Computed values

We ran DD-PBE0 on HSE06 geometries on an Al atom occupying an Y lattice site complexed with a Zr atom occupying an Y lattice site in cubic Y2O3 (charge 0, spin 1/2, on the Y site with 6 O at a mean 2.28 Å and the Y site with 6 O at a mean 2.28 Å, about C1 symmetry, nucleus: Y with 6 O at 2.24 to 2.42 Å, with the most spin) (remark: hardly checked against measurements for such a metal; the orbital term is left out, and may be large; the isotropic part lacks core polarization) and found that its isotropic hyperfine constant a of yttrium-89 is -50.4 MHz and its ⁸⁹Y dipolar hyperfine coupling constant T (A∥ = A_iso + 2T) is -4.41 MHz. We ran r²SCAN on HSE06 geometries on a Sc atom occupying a Hf lattice site complexed with an Y atom occupying a Zr lattice site in ordered Hf0.5Zr0.5O2 [Pc, monoclinic] (polar orthorhombic phase, Hf and Zr in alternate (001) planes, charge -1, spin 1/2, about C1 symmetry, nucleus: Y with 8 O at 2.15 to 3.07 Å, part of the defect, 2.37 Å from the atom with the most spin) (remark: this charge is never the stable one; the isotropic part lacks core polarization) and found that its isotropic hyperfine constant a of yttrium-89 is 1.80 MHz and its ⁸⁹Y dipolar hyperfine coupling constant T (A∥ = A_iso + 2T) is -0.55 MHz. When an Al atom occupying a Hf lattice site complexed with an Y atom occupying a Hf lattice site in baddeleyite-type HfO2 (charge -1, spin 1/2, about C1 symmetry, nucleus: Y with 7 O at 2.14 to 2.53 Å, part of the defect, 2.53 Å from the atom with the most spin) is calculated with PBEsol on HSE06 geometries (remark: this charge is never the stable one; the isotropic part lacks core polarization), the isotropic hyperfine constant a of yttrium-89 is -9.51 MHz and the ⁸⁹Y dipolar hyperfine coupling constant T (A∥ = A_iso + 2T) is -2.20 MHz. We ran DD-PBE0 on HSE06 geometries on Al on Si's site next to Y on Hf's site in HfSiO4 [I41/amd] (charge -1, spin 1/2, about Cs symmetry, nucleus: Y with 8 O at 2.17 to 2.40 Å, part of the defect, 2.28 Å from the atom with the most spin) (remark: the isotropic part lacks core polarization) and found that its isotropic hyperfine constant a of yttrium-89 is 4.65 MHz and its ⁸⁹Y dipolar hyperfine coupling constant T (A∥ = A_iso + 2T) is 0.24 MHz.